First-principles data

With r2SCAN and HSE06, we obtain for CaPtIrO6 (space group P-31c) a static dielectric constant κ of 14.
Calculations on TlTbP₂Se₆ (space group P2₁) with r2SCAN+rVV10 and r2SCAN yield a maximum TSM electromechanical coupling k² of 0.5 %, a largest effective transverse piezoelectric coefficient of a clamped film of 0.11 C/m2 and a highest piezoelectric harvester figure of merit of 0.13 GPa.
With DFT (r2SCAN), we obtain for Ca₈PtN₄ (space group F4̄3m) (at a temperature of 300 K) a frequency ω at which the normalized cumulative κL of 100 nm grains reaches 50% of 94 cm^-1 and a frequency ω at which the normalized cumulative κL of 100 nm grains reaches 90% of 226 cm^-1.
Calculations on Zr₃Pd₄Bi₄ (space group I4̄2m) (at a temperature of 300 K) with DFT (r2SCAN) yield a frequency ω at which the normalized cumulative κL of 100 nm grains reaches 50% of 43 cm^-1 and a frequency ω at which the normalized cumulative κL of 100 nm grains reaches 90% of 92 cm^-1.
With hybrid DFT (HSE06), we obtain for electrons in TmAgSi (space group P6̄2m) a S (600 K, doping 1e+18 cm⁻³) of -17 μV K⁻¹, a S (600 K, doping 1e+19 cm⁻³) of -18 μV K⁻¹, a S (600 K, doping 1e+20 cm⁻³) of -22 μV K⁻¹ and a S (600 K, doping 1e+21 cm⁻³) of -30 μV K⁻¹.
With HSE06+SOC, we obtain for holes in Ag2HgGeS4 (space group I-42m) a S (300 K, doping 1e+18 cm⁻³) of 562 μV K⁻¹, a S (300 K, doping 1e+19 cm⁻³) of 368 μV K⁻¹, a S (300 K, doping 1e+20 cm⁻³) of 197 μV K⁻¹ and a S (300 K, doping 1e+21 cm⁻³) of 92 μV K⁻¹.
Calculations on aluminum monoselenide (space group C2/m) (at a temperature of 600 K) with r2SCAN+rVV10 yield a third- to second-order force ratio F3/F2 in percent at classical thermal displacements of 24, a Γ_4ph as a percentage of Γ_total for heat-carrying phonons of 14 and an off-diagonal contribution to lattice thermal conductivity in percent of 4.
With r2SCAN+U, we obtain for BaMnGaF₇ (space group C2/c) a heat of formation of -3.4 eV/atom.
With DFT (r2SCAN), we obtain for MgTi₃N (space group Pm3̄m) a Mg-projected mean phonon frequency of 283 cm^-1, a Ti-projected mean phonon frequency of 223 cm^-1 and a N-projected mean phonon frequency of 507 cm^-1.
Calculations on Sn₃IrS₈ (space group C2/m) (at a temperature of 600 K) with r2SCAN+rVV10 yield a wavenumber below which vibrational modes carry 50% of the heat current of 49 cm^-1 and a wavenumber below which vibrational modes carry 90% of the heat current of 109 cm^-1.
Calculations on ordered Cd₀.₅Zn₀.₅S (space group I4̄2d) (at a temperature of 300 K) with DFT (r2SCAN) yield a median free path of the heat carriers of 190 nm, a median group velocity of heat-carrying phonons of 2.3 km s⁻¹ and a median lifetime of heat-carrying phonons of 78 ps.
With r2SCAN+rVV10, we obtain for Ba₃MgUS₆ (space group R3̄c) (at a temperature of 300 K) a wavenumber below which vibrational modes carry 50% of the heat current of 35 cm^-1 and a wavenumber below which vibrational modes carry 90% of the heat current of 93 cm^-1.
With DFT (r2SCAN), we obtain for Na2UTeO7 (space group Ama2) an elastic stiffness constant C44 of 64.8 GPa, an elastic stiffness constant C55 of 40.1 GPa and an elastic stiffness constant C66 of 53.7 GPa.
Calculations on BaCu₃O₄ (space group Cmmm) (at a temperature of 600 K) with DFT (r2SCAN) yield a phonon thermal conductivity (κph) of 2.8 W/m·K, a κL (isotopically pure) of 2.9 W/m·K, a κph with boundary scattering for 100 nm grains of 2.5 W/m·K, a phonon thermal diffusivity Dph of 1.1 mm²/s, a CV of 2.63 MJ/(m³ K) and a mode-heat-capacity-weighted average anharmonic linewidth as a percentage of frequency of 6.3.
With hybrid DFT (HSE06), we obtain for CsGdMo₂O₈ (space group P2/c) an electronic contribution to the dielectric constant of 3.32, a refractive index of 1.82, a double refraction of 0.055, a reflectance R (hν < Eg) of 0.085 and an electronic polarizability volume of 20.6 Å³ per formula unit.
With DFT (r2SCAN), we obtain for BeCdGe2As4 (space group I-4) a minimum Be–As interatomic distance of 2.30 angstrom, a minimum Ge–As interatomic distance of 2.43 angstrom and a minimum Cd–As interatomic distance of 2.59 angstrom.
Calculations on Ca₂PbSi₃O₉ (space group P1̄) with DFT (r2SCAN) yield an electron polaron coupling constant α of 4.52, an electron polaron binding energy Ep of 247 meV, a valence-band Fröhlich constant of 10.2 and an average energy of the polar longitudinal-optic modes of 51 meV.
With HSE06+SOC, we obtain for holes in CuPt-ordered Ga₀.₅Al₀.₅As a S (900 K, doping 1e+18 cm⁻³) of 643 μV K⁻¹, a S (900 K, doping 1e+19 cm⁻³) of 446 μV K⁻¹, a S (900 K, doping 1e+20 cm⁻³) of 258 μV K⁻¹ and a S (900 K, doping 1e+21 cm⁻³) of 114 μV K⁻¹.
Calculations on 2H-molybdenum ditelluride (space group P6₃/mmc) with r2SCAN+rVV10 yield an averaged Mo self-IFC of 270 N/m and an averaged Te self-IFC of 161 N/m.
With DFT (r2SCAN), we obtain for ordered In₀.₇₅Ga₀.₂₅P (space group P4̄3m) a F_vib including zero-point energy at 50 K of 39 meV per atom, a F_vib including zero-point energy at 100 K of 36 meV per atom, a F_vib including zero-point energy at 200 K of 19 meV per atom, a F_vib including zero-point energy at 298 K of -8 meV per atom, a F_vib including zero-point energy at 600 K of -131 meV per atom and a F_vib including zero-point energy at 1000 K of -352 meV per atom.
With DFT (r2SCAN), we obtain for BaCuSi₂P₃ (space group P2₁/m) (at a temperature of 300 K) a frequency ω at which the normalized cumulative κL of 100 nm grains reaches 50% of 64 cm^-1 and a frequency ω at which the normalized cumulative κL of 100 nm grains reaches 90% of 225 cm^-1.
With r2SCAN+SOC, we obtain for LiSrBi (space group Pnma) (remark: The undoped crystal's own electrons and holes change the coefficient by 10 μV/K or more up to 10¹⁸ per cm³ at 600 K and up to 10¹⁹ at 900 K, and the second set's often at heavier doping and lower temperature too. Those values hang on the gap, and on giving electrons and holes the same relaxation time. r2SCAN usually makes a gap too narrow. HSE06 gives these bands a gap of 0.50 eV) a Seebeck coefficient along a at zero doping and T = 300 K of 625 μV K⁻¹, a Seebeck coefficient along a at zero doping and T = 600 K of 293 μV K⁻¹, a Seebeck coefficient along a at zero doping and T = 900 K of 190 μV K⁻¹, a thermoelectric power of the undoped crystal parallel to the b axis at 300 K of -388 μV K⁻¹, a thermoelectric power of the undoped crystal parallel to the b axis at 600 K of -162 μV K⁻¹ and a thermoelectric power of the undoped crystal parallel to the b axis at 900 K of -97 μV K⁻¹.
Calculations on platinum(II) nitrate (space group P2₁/c) with r2SCAN+rVV10 yield a highest phonon frequency ω_max of 1593 cm^-1, a frequency of the uppermost LO branch as q → 0 of 1589 cm^-1, a DOS-weighted average phonon frequency ωav of 574 cm^-1, a Debye temperature from the mean lattice vibrational frequency of 1100 K, a max. phononic bandgap width of 268 cm^-1 and a vibrational energy at 0 K of 106.7 meV per atom.
Calculations on Mg₇NiO₈ (space group P4/mmm) with PBEsol+U (remark: without LO-TO splitting) yield an ω_max(Γ) of 605 cm^-1.